## hexagonal MoSn2 [No. 180], (20-21) surface
DFT (r2SCAN) results
work function: 4.36 eV

## tetragonal Nd5Ir2Bi [No. 140]
DFT (r2SCAN) results
mean energy of a set of vacancies: 1.00 eV

## Ta8Fe [I4/mmm]
DFT (r2SCAN) results
density: 16.07 g/cm³
energy above competing phases: 51 meV/atom
cohesive energy: 7.57 eV/atom
states at Fermi level: 1.03 per eV per atom

## hexagonal sodium antimonide
r²SCAN+rVV10 results
density: 2.77 g/cm³
energy above competing phases: -83 meV/atom
cohesive energy: 2.12 eV/atom
experiment: density = 2.67 g/cm³ (hexagonal, calculated from crystal structure)